DFT results

With PBEsol, we obtain for In2PbICl5 (space group #1) a mean Cl NN distance of 2.537 Å.